{"compound": "(1 0 1)-oriented Ru₅Nb₂Ti₃ surface", "space_group": "P4/mmm, tetragonal", "system": "film thickness 6.0 Å", "method": "GGA-PBEsol", "surface energy σ [J/m2]": 3.03}
{"compound": "(0 0 1)-oriented RuTiO₄ surface", "space_group": "P2₁/c, monoclinic", "system": "film thickness 7.3 Å", "method": "LDA", "DOS within ~0.2 eV of EF [states/eV per atom]": 0.551}
{"compound": "Sn2Te3", "space_group": "R-3m", "system": "P substituting for Te (3-fold site), 1 in 21", "method": "LDA", "remark": "doubtful: it includes the strain energy of another functional's geometry", "substitution energy E_sub [eV]": 0.88}
{"compound": "ZnNiRuHf", "space_group": "Pmmm, orthorhombic", "system": "Ni-site Fe, substituted fraction x = 1/8", "method": "GGA-PBEsol", "DOS within ~0.4 eV of EF [states/eV per atom]": 0.383, "spin polarization near the Fermi level [%]": -19.02, "net spin magnetisation per cell [Bohr magnetons]": 0.855, "maximum site-projected spin moment [Bohr magnetons]": 1.034}